Simulation summary

GFN1-xTB (tight binding) run on monoclinic Si₈CGe₇ (No. 8) finished: density of states within about 0.4 eV of the Fermi level = 0.118 states/eV per atom
HSE12 run on Sc6As3PS2 (C2/m) finished: density of states within about 0.4 eV of the Fermi level = 0.230 states/eV per atom
r2SCAN run on UNi4Al (F-43m), In substituting for Al, 1 in 4 finished: density of states within about 0.4 eV of the Fermi level = 1.547 states/eV per atom
PBEsol run on monoclinic CuIn₂Bi₂ (No. 15) finished: density of states within about 0.4 eV of the Fermi level = 0.384 states/eV per atom
r2SCAN run on orthorhombic Zr₄Zn₂InGa (No. 65) finished: density of states within about 0.4 eV of the Fermi level = 0.656 states/eV per atom
PBEsol run on ScPt4Au (F-43m) finished: density of states within about 0.4 eV of the Fermi level = 0.573 states/eV per atom, shear modulus (Hill average) = 83.02 GPa, Young's modulus (Hill average) = 220.3 GPa, elastic constant C11 = 296.0 GPa, elastic constant C12 = 170.1 GPa, elastic constant C44 = 99.93 GPa
r2SCAN run on FeSi (Pm-3m), Ir substituting for Si, 1 in 16 finished: density of states within about 0.4 eV of the Fermi level = 0.505 states/eV per atom
r2SCAN run on In2Al4N3P3 (P1), Cd substituting for In (site 1 of 2), 1 in 4 finished: density of states within about 0.4 eV of the Fermi level = 0.122 states/eV per atom
HSE06 run on tetragonal Co₄PtAl₅ (No. 123) finished: density of states within about 0.4 eV of the Fermi level = 0.164 states/eV per atom
PBEsol run on rhombohedral IrPd₃Al₄ (No. 146), neutral iridium vacancy defect, 32-atom supercell finished: density of states within about 0.4 eV of the Fermi level = 0.370 states/eV per atom
vdW-DF2 run on monoclinic HfSi₂ (No. 15) finished: density of states within about 0.4 eV of the Fermi level = 0.267 states/eV per atom
PBEsol run on hexagonal YbCd₂ (No. 194), neutral cadmium vacancy defect (12-fold site), 36-atom supercell finished: density of states within about 0.4 eV of the Fermi level = 3.623 states/eV per atom
rVV10 run on monoclinic Mo₂Re₂S₅Te₃ (No. 6), neutral rhenium vacancy defect (4-fold site), 48-atom supercell finished: density of states within about 0.4 eV of the Fermi level = 0.382 states/eV per atom
r2SCAN run on tetragonal Ti₂Pt₉Ge (No. 123), substitutional gold on the platinum site (site 1 of 4), 1 out of 18 finished: density of states within about 0.4 eV of the Fermi level = 0.542 states/eV per atom
r2SCAN+SOC run on tetragonal TiNbMoGa (No. 99), neutral titanium on the niobium site, 32-atom supercell finished: density of states within about 0.4 eV of the Fermi level = 0.500 states/eV per atom
PBEsol run on triclinic Ba₂IrBiO₆ (No. 2) finished: density of states within about 0.4 eV of the Fermi level = 0.441 states/eV per atom, spin polarisation near the Fermi level = -42.86 %, shear modulus (Hill average) = 26.84 GPa, Young's modulus (Hill average) = 75.54 GPa, largest spin moment on one atom = 0.912 μB, Poisson's ratio (Hill average) = 0.407
rMS-RPBEl run on monoclinic In₄Se₃S₂ (No. 12) finished: density of states within about 0.4 eV of the Fermi level = 0.238 states/eV per atom
PBEsol run on hexagonal Mo₂Ru₃Co₃ (No. 187), neutral molybdenum vacancy defect (site 1 of 2), 24-atom supercell finished: density of states within about 0.4 eV of the Fermi level = 1.222 states/eV per atom, spin polarisation near the Fermi level = -4.96 %, net spin moment of the cell = 3.656 μB, largest spin moment on one atom = 0.597 μB
HSE12s+SOC run on monoclinic V₂WMoSi₈ (No. 10), substitutional niobium on the vanadium site (site 2 of 2), 1 out of 4 finished: density of states within about 0.4 eV of the Fermi level = 0.257 states/eV per atom
r2SCAN run on monoclinic CaPt₄Au₈ (No. 12), neutral gold self-interstitial, 26-atom supercell finished: density of states within about 0.4 eV of the Fermi level = 0.402 states/eV per atom
PBEsol run on ZrS (P4/nmm), W substituting for Zr, 25% W (remark: doubtful: the average over energy may be far from the value at the Fermi level itself, and can even change the other way) finished: density of states within about 0.4 eV of the Fermi level = 0.698 states/eV per atom
rMS-RPBEl run on monoclinic Sr₃Ag₁₁ (No. 12), substitutional calcium on the strontium site (16-fold site), 1 out of 6 finished: density of states within about 0.4 eV of the Fermi level = 0.336 states/eV per atom
HSE06 run on tetragonal Rh₂PtIn (No. 139), substitutional cadmium on the indium site, 1 out of 8 finished: density of states within about 0.4 eV of the Fermi level = 0.780 states/eV per atom
r2SCAN+rVV10 run on rhombohedral Sc₂Rh₄ZnSn (No. 166) finished: density of states within about 0.4 eV of the Fermi level = 0.281 states/eV per atom
v2-sregTM run on Sn4Si4C5Ge3 (P1), Fe substituting for Si (site 2 of 4), 1 in 8 finished: density of states within about 0.4 eV of the Fermi level = 0.153 states/eV per atom, spin polarisation near the Fermi level = -12.19 %, largest spin moment on one atom = 1.959 μB
SOGGA run on orthorhombic SrPdIn (No. 62) finished: density of states within about 0.4 eV of the Fermi level = 0.523 states/eV per atom
optPBE-vdW run on tetragonal BaCu₂P₂ (No. 129), neutral hydrogen interstitial, 30-atom supercell finished: density of states within about 0.4 eV of the Fermi level = 0.316 states/eV per atom
r2SCAN run on La2IrGe3 (P6/mmm), K substituting for La (next to 12 Ge), 1 in 8 finished: density of states within about 0.4 eV of the Fermi level = 0.423 states/eV per atom
HSE06 run on tetragonal Ba₂CuZnO₄ (No. 123), neutral hydrogen interstitial, 32-atom supercell finished: density of states within about 0.4 eV of the Fermi level = 0.090 states/eV per atom
HSE06 run on cubic ScTaCr₄ (No. 216) finished: density of states within about 0.4 eV of the Fermi level = 0.395 states/eV per atom
r2SCAN run on trigonal Nb₃V₂C₂N₃ (No. 156) finished: density of states within about 0.4 eV of the Fermi level = 0.506 states/eV per atom
r2SCAN run on tetragonal Ti₅TaIr₂ (No. 115), neutral titanium vacancy defect (site 2 of 2), 32-atom supercell finished: density of states within about 0.4 eV of the Fermi level = 1.074 states/eV per atom